DFT results

- In3Te (R-3m): DFT (r2SCAN) density of states within about 0.4 eV of the Fermi level 0.404 states/eV per atom
- Sn2SeSTe2 (#6): MACE-MPA-0 (machine-learned potential) (remark: doubtful: it includes the strain energy of another functional's geometry) energy of mixing from SnSTe and SnSeTe in the P21/m structure 4.901 meV/atom
- YAlN2 (Pna21), (010) surface, 7.0 Å film: r2SCAN+D3(BJ)-ATM electron affinity 1.6 eV
- tetradymite (Bi2Te2S) (R-3m), Se substituting for Te, 1 in 14: r2SCAN+D3(BJ) lattice constant a 4.243 Å, lattice constant c 30.41 Å, mean distance from the doped site to its 3 nearest neighbours 2.853 Å, change in volume per atom -0.747 %
- Bi2Mg (#12): DFT (r2SCAN) formation energy 0.0 eV per atom
- PdPtZrSc, (110)-oriented slab, about 9 Å thick, with Cu for the outermost Pd: DFT (LDA) work function 3.2 eV
- Hf3Ni4As4 (P1), Sn substituting for As (site 1 of 4), 1 in 12: mBEEF (remark: doubtful: it includes the strain energy of another functional's geometry) substitution energy 1.2 eV
- zircon-type hafnium orthosilicate, (110) facet, 9.3 Å film: DFT (PBEsol) ionization energy 7.9 eV